## GaNH2 [P3m1]
r2SCAN+rVV10 results
abs(CQ) for N: 1.32 MHz
frequency of the uppermost N NQR line: 0.987 MHz

## Sc3Pd2CuAl3 [P-62m]
r2SCAN meta-GGA results
abs(CQ) for Pd: 246 MHz
frequency of the uppermost Pd NQR line: 73.8 MHz
electric field gradient Vzz at Cu: 3.93 ×10²¹ V/m²
η of the EFG at Cu: 0.00
abs(CQ) for Cu: 20.9 MHz
frequency of the uppermost Cu NQR line: 10.4 MHz

## Sr2GaSbSe5 [Cmc2_1]
r2SCAN+rVV10 results
C44: 18.7 GPa
C55: 37.3 GPa
C66: 27.0 GPa

## La2Au3Zn4Sn [P-4m2]
r2SCAN meta-GGA results
bare conduction-electron plasma energy Ep: 4.36 eV
smallest principal Drude plasma energy ħω_p: 2.71 eV
energy of the lowest plasmon mode: 12.12 eV
Q_LSP (−ε′/ε″) at 633 nm: 0.41
total solar absorptance of an opaque surface: 37 %
visible transmittance T_vis at a film thickness of 10 nm: 29 %